| Formula | Symmetry | Functional | Wavelength (dip in reflectance) [nm] | Reflectance (dip in reflectance) [%] |
|---|---|---|---|---|
| FeMoV6 | Cmmm, No. 65 | DFT-r2SCAN | 460 | 55 |